Q: What does r2SCAN meta-GGA give for orthorhombic BaPt2Si2 (barium platinum silicide) in Fddd, no. 70?
A: The spectral extent of optical hyperbolicity is 0.00 eV and the mean imaginary part of the interband dielectric function from 800 to 2500 nm is 34.